{"compound": "pristine (-111) facet of m-HfO2", "system": "surface Hf atom (bonded to 6 O and H, and to C of the adsorbate; 1.5 Å below the adsorbate-free surface's top heavy atom) beside intact adsorbed ZrCp(NMe2)3, surface concentration Γ = 0.76 nm⁻²", "method": "HSE06 ΔSCF on r2SCAN+rVV10 geometries", "remark": "its lab check passed, but had no case like this; less sure for a transition metal in a compound", "XPS chemical shift of Hf 4f7/2 from the substrate component [eV]": 0.06}
{"compound": "Si(100)-(2×1), with one Cl on each dimer atom", "system": "etch step (*Si)2(*SiCl)SiCl + Cl(g) → (*Si)2SiCl2 + *SiCl• (Cl• breaking the Si-Si dimer bond; biaxially strained by -2%), 1.14 nm² cell", "method": "HSE06-D3(BJ)//r2SCAN+rVV10", "remark": "this method missed its lab check on barriers; a barrierless path may exist; semilocal DFT tends to lower or remove radicals' barriers; the saddle may be that of another motion; without the halogen atom's spin-orbit coupling", "TS energy relative to separated reactants [eV]": -0.14}
{"compound": "chlorine loss from adsorbed SiClI2 (SiClI2* → SiI2* + Cl*) on the Mo/Si-terminated (110) slab of tetragonal MoSi2", "method": "rev-vdW-DF2", "remark": "this method missed its lab check", "activation energy (E_a) relative to the adsorbed reactant state [eV]": 0.52}
{"compound": "elementary step Hf(NH2)Br4* → Hf(NH)Br4* + H* at the Hf/N-terminated (100) surface of HfN", "method": "r2SCAN+rVV10//rev-vdW-DF2", "remark": "the same calculation in rev-vdW-DF2 missed its lab check", "activation energy (E_a) relative to the adsorbed reactant state [eV]": 1.36}
{"compound": "monoclinic zirconium oxide", "system": "nearest-neighbor Hf(Zr)–N(O) pair, charge +2, spin 1/2, on the O site with 3 Zr at a mean 2.09 Å, about C1 symmetry, nucleus: Zr with 7 O at 2.07 to 2.31 Å, 3.15 Å from the atom with the most spin", "method": "HSE06", "remark": "the isotropic part is numerically unsure by about 3 MHz; the isotropic part lacks core polarization", "⁹¹Zr principal hyperfine coupling constant of smallest magnitude [MHz]": -10.5, "⁹¹Zr principal hyperfine coupling constant of intermediate magnitude [MHz]": -10.6, "largest-magnitude principal value of the ⁹¹Zr hyperfine tensor [MHz]": -16.1}
{"compound": "surface reaction CH2C_ads → CH2_ads + C_ads at the Co/Si-terminated (110) surface of CoSi2", "method": "harmonic transition-state theory on RPBE//rev-vdW-DF2", "decadic logarithm of the forward rate coefficient in s⁻¹ at 200 °C": -3.5, "decadic logarithm of the forward rate coefficient in s⁻¹ at 300 °C": -0.6, "decadic logarithm of the forward rate coefficient in s⁻¹ at 400 °C": 1.5, "lg(k_rev/s⁻¹) at 300 °C, site-normalised, unit coverages": 0.5}
{"compound": "zinc-blende boron nitride", "system": "v(N) center, total magnetic moment 1 μB for q = +2 and 0 μB for q = +1", "method": "HSE06", "(+2/+1) defect level above the top of the valence band [eV]": 0.64, "(+2/+1) defect level below the bottom of the conduction band [eV]": 5.14}
{"compound": "Hf(NEtMe)4 adsorbed on hydroxylated rutile SnO2(110), with 4.7 terminal OH and 4.7 bridging OH per nm²", "system": "undissociated, 0.58 molecules/nm²", "method": "RPBE-D3//r2SCAN+rVV10", "remark": "not checked against measurements; the gap nearly closes, so it's sensitive to the cell and method; depends on the slab's thickness; at best metastable, as a reacted form is lower in r2SCAN+rVV10", "ΔE_ads (negative means binding) [eV]": -1.39}
{"compound": "gaseous Hf2(thd)2(OiPr)6 in the saturated vapor over solid Hf2(thd)2(OiPr)6", "system": "molecular crystal, space group P-1, Z = 1 per primitive cell, ordered model of a disordered crystal", "method": "rev-vdW-DF2", "remark": "this method missed its lab check on differences between like compounds; melting and decomposition are ignored; this method overstates metal-organics' vapor pressures, on average over tenfold; a very soft mode may overstate the entropy and pressure; this functional's sublimation energies depend on the pseudopotentials", "amount fraction at the temperature at which the equilibrium vapour pressure is 1 Torr": 0.39}
{"compound": "titanium trialuminide (TiAl3)", "space_group": "I4/mmm", "system": "S diffusing interstitially", "method": "r²SCAN", "remark": "not checked against measurements", "migration energy for three-dimensional diffusion excluding zero-point energy [eV]": 1.05, "migration energy for three-dimensional diffusion including zero-point energy [eV]": 1.02}
{"compound": "reactant complex of the gas-phase abstraction Co(tmeda)Cl2 + Cl → Co(CH3N(CH2)CH2CH2N(CH3)CH3)Cl2 + HCl", "system": "triplet; tmeda: tetramethylethylenediamine", "method": "PW6B95-D3(BJ)//ωB97X-D3(BJ)", "remark": "not checked against measurements", "H_rel (298 K, separated reactants as zero) [kJ/mol]": -112.3}
{"compound": "near-interface Ge vacancy in SiO2/Si0.5Ge0.5(001) (Si0.5Ge0.5 pseudomorphic to Si)", "system": "distance into Si0.5Ge0.5 from interface 2: 9.1 Å, first coordination shell of 2 Ge and 2 Si", "method": "HISS", "remark": "one site in one model; one charge is only metastable; the same calculation in HSE06 missed its lab check", "defect transition level (+1/0) above E_V of Si0.5Ge0.5 [eV]": -0.08, "defect transition level (-3/-4) above E_V of Si0.5Ge0.5 [eV]": 1.64}